Computed values

α-cristobalite SiO2(101) slab bearing 4.9 single silanols (≡Si-OH) per square nanometer of surface, band of the Si-O stretch of OH bonded to Hf and Si (mixed with the torsion of OH bonded to Si; 2 modes per cell) at the reacting site before the step Hf-O-H* + Zr(NMe2)4 → Hf-O-Zr(NMe2)3* + HNMe2 (earlier: HfCl4 binds at O-H and loses Cl as HCl, then H2O replaces the grafted group's Cl with OH, releasing HCl (three times)), in-plane cell area of 1.6 nm²
functional: PBEsol
remark: not checked against measurements
absolute IR intensity A per cell (E-field perpendicular to the surface): 43 km/mol